rev-vdW-DF2 predicts that N interstitial within a freestanding 1T-SnSe2 monolayer has a stable defect charge q (E_F = midgap) of 0.00 e.
r2SCAN+rVV10 gives gold ad-atom on a single freestanding sheet of 2H-phase WSe2 a stable defect charge q (E_F = midgap) of 0.00 e.
r2SCAN+rVV10 predicts that an adatom of Bi on free-standing monolayer 2H-WS2 has a stable defect charge q (E_F = midgap) of 0.00 e.
r2SCAN+rVV10 predicts that the O_S defect in freestanding single-layer 2H-MoS2 at +4% biaxial strain has a stable defect charge q (E_F = midgap) of 0.00 e.
r2SCAN+rVV10 gives Pt-for-Pd substitution in suspended single-layer penta-PdSe2 a stable defect charge q (E_F = midgap) of 0.00 e.
rev-vdW-DF2 gives free-standing InSe monolayer with Be at the In site a stable defect charge q (E_F = midgap) of 0.00 e.
rev-vdW-DF2 gives C replacing B next to a vacant N site in a free-standing h-BN monolayer a stable defect charge q (E_F = midgap) of 0.00 e.
rev-vdW-DF2 predicts that substrate-free 1L 2H-MoTe2 containing an intralayer Mo interstitial has a stable defect charge q (E_F = midgap) of 0.00 e.
dielectric-dependent range-separated hybrid r2SCAN gives Ge_Sn point defect in unsupported puckered 2D SnS a stable defect charge q (E_F = midgap) of 0.00 e, a maximum stable charge state of 2 e and a lower end of the range of stable charges of 0.00 e.
dielectric-dependent range-separated hybrid r2SCAN predicts that isolated Cl adatom on an unsupported 1T-HfS2 monolayer has a stable defect charge q (E_F = midgap) of -1 e, a maximum stable charge state of 1 e and a lower end of the range of stable charges of -1 e.
dielectric-dependent range-separated hybrid r2SCAN predicts that the (O2)_Se substitutional defect in an isolated GaSe monolayer (remark: a charge is only barely stable) has a stable defect charge q (E_F = midgap) of 0.00 e, a maximum stable charge state of 0.00 e and a lower end of the range of stable charges of -2 e.
r2SCAN+rVV10 gives Se-site O2 substitutional in a freestanding trigonal-prismatic (2H) MoSe2 monolayer a stable defect charge q (E_F = midgap) of 0.00 e.
r2SCAN+rVV10 predicts that isolated Li adatom on an unsupported 1T-PtSe2 monolayer has a stable defect charge q (E_F = midgap) of 1 e.
HSE predicts that free-standing GaS monolayer with In at the Ga site has a stable defect charge q (E_F = midgap) of 0.00 e and an only thermodynamically stable charge state of 0.00 e.
rev-vdW-DF2 gives Mn on Hf's site in free-standing monolayer 1T-HfSe2 a stable defect charge q (E_F = midgap) of 0.00 e.
r2SCAN+rVV10 gives P-for-S substitution in suspended single-layer penta-PdS2 a stable defect charge q (E_F = midgap) of 0.00 e.